Computed values

At the GGA-PBEsol level, Co4 Fe5 Pd1 (P4/mmm) shows a unit-cell parameter a of 2.753 Å and a lattice constant c of 15.08 Å.

According to GGA-PBEsol, Nb1 O6 Pb2 Zr1 (Fm-3m) has a volume of 14 Å3/atom.

At the PET-MAD-S 1.6 (machine-learned potential) level, the neutral point defect V_Ta in N1 Nb1 Ta1 (P31m) (27-atom simulation cell, with respect to the elemental phases) shows an E_f of 2.7 eV.

According to mBJ, the neutral point defect Ge_Ti in Ge1 Hf1 O8 Ti2 (P2/m) (supercell of 24 atoms) has a theoretical widest DOS gap near the Fermi level EF of 2.984 eV and a theoretical energy of the lowest unoccupied state relative to the highest occupied state of 2.984 eV.

At the GGA-PBE level, the point defect Te_P in Ag1 P4 Ti1 Zn3 (P-43m) (1 in every 16 substituted) (remark: doubtful) shows an electronic density of states near the Fermi level (within about 0.4 eV) of 0.322 states/eV per atom.

According to GGA-PBE, the Ag1 Au3 In1 (11-20) surface (P3m1) (4.6 Å thick layer) has a distance between the top and bottom atomic planes of the slab of 2.817 Å.

According to r2SCAN+rVV10, a (010) film of AgAl3 (about 12 Å thick ({110} on the underlying cubic axes), with Cu for the outermost Ag) has a WF of 4.2 eV.

At the r²SCAN level, the Al1 Ga4 In1 N6 (010) surface (Cm) (4.9 Å thick layer) shows an E_vac − E_CBM of 4.3 eV.